DFT results

According to PBEsol, Cl2 I4 K2 Zr1 (C2/m) has a reciprocal of the direction-averaged inverse hole effective mass of 0.962 m_e.
According to SevenNet-l3i5 (machine-learned potential), BaLaZn2Ga2 intermetallic (P-3m1) has a bulk modulus B0 of 42 GPa.
According to rVV10, orthorhombic mercury oxide (+2% biaxial strain in the (001) plane, other dimensions held) (remark: without LO-TO splitting) has a highest Γ-point phonon frequency of 540 cm-1.
According to HSE12s, Ba1 Mn1 O6 Sr1 Te1 (F-43m) (remark: not the ground state) has a bulk modulus B0 of 137 GPa.
At the HSE06 level, dihafnium selenide (Hf2Se) (P63/mmc) shows a V/N of 21 Å³ per atom.
According to HSE06, VZn3 intermetallic (P63/mmc) (remark: doubtful: it includes the strain energy of another functional's geometry) has an E_f of 0.0 eV/atom.
At the rev-vdW-DF2 level, Mg6ZnCd3 intermetallic (Cm) shows a density of states within about 0.4 eV of the Fermi energy of 0.334 states/eV per atom.
According to r²SCAN, titanium aluminum oxide (TiAlO3) (R-3) (remark: without LO-TO splitting) has a highest Γ-point phonon frequency of 735 cm-1.
According to r²SCAN, GaIn2As2Sb (P3m1) has a V/N of 29 Å³ per atom.
At the rVV10 level, magnesium bismuth telluride (MgBi2Te4) (R-3m) (+1.2% shear strain between [0001] and [1-100]) (remark: without LO-TO splitting) shows a highest Γ-point phonon frequency of 191 cm-1.
According to r²SCAN, barium lutetium oxide (Ba3Lu4O9) (R32) (+1.8% shear strain between [11-20] and [1-100]) has an average nearest-neighbor distance of 2.267 Å, a smallest first-neighbour distance of oxygen of 2.146 Å and a longest center-to-vertex distance in the O coordination polyhedron of 2.367 Å.
According to PBEsol, dicobalt germanide (Co2Ge) (Fm-3m) (remark: doubtful) has a net spin moment of 0.2 Bohr magnetons per atom.